Computed values

Crystal  Space group  Case  Theory  Remark  Result
TiSi6C7  #160  -  GGA-PBE  -  theoretical electronic band gap 0.9 eV
GaAlN2  P3m1  +2% biaxial strain in the (11-20) plane, other dimensions held  GGA-PBE  -  E(ε) − E(0) 11.68 meV atom⁻¹; average of the two in-plane principal stresses (tension taken as positive) 8.413 GPa
Hf2Ti3N5  #166  +2% isotropic strain within the (0001) plane  GGA-PBE  -  lattice strain Δd/d0 of the (0001) planes -1.500 %
spinel Si3N4  -  -  LDA  doubtful: it includes the strain energy of another functional's geometry  relative energy E_rel (reference: I-43d structure) -12.03 meV atom⁻¹
TaSnS2  #194  -1% isotropic strain within the (0001) plane  r²SCAN  -  DOS within ~0.2 eV of EF 0.259 states/eV per atom; E(ε) − E(0) 2.859 meV atom⁻¹; average of the two in-plane principal stresses (tension taken as positive) -2.261 GPa
WS3  #74  -1% isotropic strain within the (010) plane  GGA-PBE  -  DOS within ~0.2 eV of EF 0.513 states/eV per atom
Sr2MnTeO6  I4/m  -  MACE-MPA-0 (machine-learned potential)  -  lowest ω_opt(Γ) (< 0 if imaginary) -62.21 cm^-1
CaPbZrTiO6  Amm2  -  GGA-PBEsol  -  density 6.199 g/cm³; mean distance to the closest neighbouring atom 2.035 Å; a-axis length 7.935 Å; b-axis lattice constant 7.973 Å; lattice parameter c 8.169 Å
LiAgCu  #74  -  GGA-PBE  doubtful  b-axis lattice constant 5.546 Å
Mn2AlB2 MAB phase  Cmmm  -  r²SCAN  -  net spin moment 0.7 Bohr magnetons per atom
AgTiS2  C2/m  -  GGA-PBE  -  DOS within ~0.4 eV of EF 0.386 states/eV per atom
WMoS4  #164  +0.5% isotropic strain within the (0001) plane  PBE+D3(BJ)  -  a-axis length 3.168 Å; lattice parameter c 24.19 Å; density 6.447 g/cm³; mean distance to the closest neighbouring atom 2.407 Å; shortest center-to-vertex distance in the W coordination polyhedron 2.410 Å; distance from tungsten to the furthest atom in its first coordination sphere 2.410 Å
CoNi3Ge2Si2  #6  -  PET-OMat-S (machine-learned potential)  -  enthalpy of formation -0.4 eV per atom
Hf3ZrCN3  #160  -0.5% [0001] uniaxial strain  LDA  -  volume per atom 12 Å3/atom
Hg2SSe  P3m1  -  GGA-PBE  -  density 7.359 g/cm³; mean distance to the closest neighbouring atom 2.638 Å; a-axis length 4.336 Å; lattice parameter c 14.20 Å; average distance from the Hg site to its 4 nearest neighbors 2.659 Å
TiSiN2O  #8  -  GGA-PBE  -  average electron effective mass 1.73 m₀